Calculated properties

bare Ru(0001), reaction MoCl5 → MoCl4* + Cl* at a full inhibitor layer of (dimethylamino)trimethylsilane (bound by SiMe3(NMe2) → SiC5H14N* + ½ H2; 1.9 per nm²), less one molecule per cell,, 1.57 nm² cell, gas at 10 Pa
functional: transition-state theory on rev-vdW-DF2//r2SCAN+rVV10
remark: not checked against measurements; its electronic state is in doubt; other bonds change too; with estimated vibrations
log10 of the backward rate constant (s⁻¹) at 400 °C: 7.3

hydroxylated (010) surface of β-Ga2O3 with terminal and bridging OH densities of 5.8 and 5.8 nm⁻², respectively, reaction O-H* + AlMe2(OiPr) → O-AlMe(OiPr)* + CH4 (first ligand exchange), surface cell area 1.37 nm²
functional: r2SCAN+rVV10
Bader atomic charge Q(H) of the reacting atom in the transition-state structure: 0.43 e
Bader atomic charge Q(Al) of the reacting atom in the transition-state structure: 2.50 e
Bader atomic charge Q(C) of the reacting atom in the transition-state structure: -0.67 e

the reaction SiI3* → SiI2* + I* on Si-terminated NbSi2(10-12)
functional: harmonic transition-state theory on r2SCAN+rVV10//rev-vdW-DF2
remark: the same calculation in rev-vdW-DF2 missed its lab check on barriers
log10(kf/s⁻¹) at 200 °C: 11.9
log10(kf/s⁻¹) at 300 °C: 12.0
log10(kf/s⁻¹) at 400 °C: 12.1

layer-ordered wurtzite AlN with Sc on 33.3% of cation sites, all in every second (0001) cation layer, σ = 0, Al32Sc16N48 cell, uniform +P → layered hexagonal → −P switching
functional: HSE06 on r2SCAN+rVV10 geometries
remark: not checked against measurements
polarization switching barrier: 101.1 meV per formula unit

amorphous In-Ga-Zn-O (In:Ga:Zn = 5:1:6), In atom (neighbours O at 2.08, 2.09, 2.18, 2.21 and 2.46 Å; nearest metal Zn at 2.99 Å; 2.4 Å from the defect) at an O vacancy (charge +1; the missing O was bonded to 4 In; nearest metals In at 1.7 Å, In at 2.2 Å, In at 2.3 Å, In at 2.4 Å and Zn at 3.7 Å)
functional: HSE06 on r2SCAN geometries
remark: a learned potential made the glass; it may ionize in a larger cell; this form is never the stable one in HSE06
s-orbital spin population in the atom's PAW sphere: 0.019 electrons
p component of the local spin magnetization in the PAW sphere: 0.003 electrons
nd↑ − nd↓ in the atom's PAW sphere: 0.004 electrons

lone Rh adatom at a square-microfaceted A step on Cu(111)
functional: transition-state theory on r2SCAN+rVV10
remark: this method missed its lab check on barriers; the adatom is metastable, as it's lower once it enters or rearranges the surface
rate constant k(25 °C) per path for hops along the step's lower edge: 9500 s⁻¹
rate constant k(100 °C) per path for hops along the step's lower edge: 500000 s⁻¹
rate constant k(250 °C) per path for hops along the step's lower edge: 4.6e+07 s⁻¹
rate constant k(400 °C) per path for hops along the step's lower edge: 5.6e+08 s⁻¹

NH2/H-terminated Si(100)-(2×1) (one of each per dimer, all NH2 on the same side of the dimer row), reaction C4H9S* → C4H8 + SH* at a full inhibitor layer of butanethiol (bound by BuSH + NH2* → C4H9S* + NH3; 3.4 per nm²), 1.18 nm² surface unit cell
functional: transition-state theory on rev-vdW-DF2//r2SCAN+rVV10
remark: r2SCAN+rVV10 missed its lab check on layers' densities and losses
Arrhenius Ea of the forward reaction at 250 °C: 2.23 eV
log10[k₊ (s⁻¹)] for the forward reaction at 250 °C: -6.7
log10 of the backward rate constant (s⁻¹) at 250 °C: -3.5
Arrhenius activation energy of the gaseous product's desorption step, 250 °C: 0.34 eV
log10 of the desorption rate constant of the gaseous product in s⁻¹ at 250 °C: 12.3

an isolated pair of neutral I and W atoms, lowest electronic state found, relative to the separate atoms
functional: scalar-relativistic LDA
remark: not checked against measurements; lacks spin-orbit coupling, which matters here
interatomic potential energy U(r) at r = 2 Å: 0.562 eV
interatomic potential energy U(r) at r = 2.2 Å: -2.474 eV
interatomic potential energy U(r) at r = 2.4 Å: -3.595 eV

gas-phase dissociative electron attachment e⁻ + AlBr3(thf) → AlBr2(thf)⁻ + Br, thf: tetrahydrofuran
functional: r2SCAN-D4//ωB97X-D3(BJ)
remark: not checked against measurements
thermochemical threshold Eth(0 K): 3.21 eV

low-density a-SiO2, one Ne atom, at the minimum-energy site of one simulation cell, centre 3.08 Å from the closest atom of the guest-free glass, closest contact Ne···O = 3.08 Å
functional: rev-vdW-DF2 on r2SCAN+rVV10 geometries
remark: not checked against measurements; the glass is a bond-switching model
incorporation energy relative to the isolated gas species (negative if bound): -0.09 eV

SiC (carborundum) [P6_3mc, no. 186], substitutional Ti on the Si site at the Si-core 90° Shockley partial in the basal plane, 4H polytype, Burgers vector 1/3⟨1-100⟩, line along ⟨11-20⟩, glide plane (0001), core structure: glide set, with the double-period reconstruction, one defect per 12.3 Å of line
functional: r²SCAN
remark: this method missed its lab check in Si
dislocation binding energy of the defect with charge 0, positive if attractive: 0.88 eV

amorphous InZnO_x (In/Zn = 5/1), Zn atom (bonded to 4 O; 3.40 Å from the defect) at an O vacancy (charge +2; the missing O was bonded to 4 In and 1 Zn; nearest metals Zn at 2.2 Å, In at 2.5 Å, In at 2.6 Å, In at 2.7 Å and In at 2.8 Å)
functional: LAK on r2SCAN geometries
remark: such values missed their lab check; a learned potential made the glass
⁶⁷Zn quadrupole coupling C_Q (eQV_zz/h): -23.5 MHz